When substitutional niobium on an tantalum site in a-Cu₅₀Ta₅₀ (mean over sites) is calculated with DFT (r2SCAN) (remark: not checked against measurements; a learned potential made the glass; only 2 sites gave a value; sites were chosen for an easy hop of the host's atom), the impurity–vacancy binding energy with a neighboring V_Ta (positive values mean attraction) is 0.01 eV and the vacancy exchange barrier with a neighboring Ta vacancy is 0.34 eV.

When substitutional hafnium on an tantalum site in a-Ta₄₀W₃₅Si₂₅ (mean over sites) is calculated with RPBE on r²SCAN geometries (remark: not checked against measurements; a learned potential made the glass; only 2 sites gave a value; sites were chosen for an easy hop of the host's atom), the impurity–vacancy binding energy with a neighboring V_Ta (positive values mean attraction) is 0.31 eV, the vacancy exchange barrier with a neighboring Ta vacancy is 0.53 eV and the activation energy offset from tantalum self-diffusion by vacancy hopping (migration energy difference minus vacancy binding energy) is -0.61 eV.

We ran RPBE on r²SCAN geometries on substitutional copper on an tantalum site in a-TaB₂ (mean over sites) (remark: not checked against measurements; a learned potential made the glass; some hops differ from the host atom's; only 2 sites gave a value; sites were chosen for an easy hop of the host's atom) and found that its impurity–vacancy binding energy with a neighboring V_Ta (positive values mean attraction) is -0.01 eV.

We ran RPBE on r²SCAN geometries on Sb on Ta's site in amorphous Ru37Ta37N26 (mean over sites) (remark: not checked against measurements; a learned potential made the glass; some hops differ from the host atom's; only 2 sites gave a value; sites were chosen for an easy hop of the host's atom) and found that its impurity–vacancy binding energy with a neighboring V_Ta (positive values mean attraction) is 0.39 eV.

We ran PBEsol on r²SCAN geometries on substitutional indium on an tantalum site in a-Ta₃₉Al₁₄N₄₇ (mean over sites) (remark: not checked against measurements; a learned potential made the glass; some hops don't start from their lowest state; sites were chosen for an easy hop of the host's atom) and found that its impurity–vacancy binding energy with a neighboring V_Ta (positive values mean attraction) is 0.00 eV, its vacancy exchange barrier with a neighboring Ta vacancy is 0.32 eV and its activation energy offset from tantalum self-diffusion by vacancy hopping (migration energy difference minus vacancy binding energy) is -1.48 eV.

When B on Ta's site in amorphous Ta50C25N25 (mean over sites) is calculated with DFT (r2SCAN) (remark: not checked against measurements; a learned potential made the glass; some hops differ from the host atom's; only 1 site gave a value; sites were chosen for an easy hop of the host's atom), the impurity–vacancy binding energy with a neighboring V_Ta (positive values mean attraction) is -0.59 eV and the activation energy offset from tantalum self-diffusion by vacancy hopping (migration energy difference minus vacancy binding energy) is 0.55 eV.